According to rev-vdW-DF2, an ordered monolayer of the carboxylic acid C11H5F17O2 (R-COOH → RCOO* + ½ H2, R = 1H,1H,2H,2H-perfluorodecyl) on bare Cu(111) (2.6 molecules per nm², 1 per cell) (remark: not checked against measurements) has a SAM formation energy per molecule vs the unfunctionalized surface and gas-phase precursor (negative if exothermic) of -1.07 eV, a reaction energy per unit area relative to the uncoated surface and gas-phase molecules (negative = favorable) of -2.8 eV/nm² and a work function of the bare surface of 5.08 eV.